| Compound | Case | Theory | Result |
|---|---|---|---|
| gaseous [(GaH3)2]⁺ | doublet, in loosely held pieces, cation of: gallium trihydride dimer | ωB97X-D3(BJ) | lowest Hirshfeld atomic spin density among the H atoms 0.00; maximum Hirshfeld spin population ρ_s(H) 0.07 |
| an isolated pair of neutral Fe and La atoms | lowest electronic state found, positive if the La end is positive | scalar-relativistic r2SCAN | dipole moment μ at an interatomic distance of 0.7 Å -1.02 D; dipole moment μ at an interatomic distance of 0.8 Å -1.27 D; dipole moment μ at an interatomic distance of 0.9 Å -0.34 D; dipole moment μ at an interatomic distance of 1 Å 1.06 D; dipole moment μ at an interatomic distance of 1.1 Å 2.44 D; dipole moment μ at an interatomic distance of 1.2 Å 3.33 D |